DFT results

Crystal & Symmetry & Method & Cell volume per atom [A^3/atom] \\
\hline
Ca2CuSn3 & Pmm2 & r²SCAN & 27.1 \\
Hg3FrF7 & C2/m, no. 12 & r²SCAN & 17.0 \\
Mo2Ti2C3 & C2/m, no. 12 & r²SCAN & 11.5 \\
Zn2CoSi & P6_3/mmc, no. 194 & r²SCAN & 12.9 \\
AlAg2La3 & P-3m1, no. 164 & r²SCAN & 28.0 \\
Y2TiPd9 & P4/mmm & r²SCAN & 16.4 \\
Ag2Mg4Ca & Cmmm, no. 65 & r²SCAN & 23.1 \\
PtCuLa2O6 & P2_1/c, no. 14 & r2SCAN+U & 12.6 \\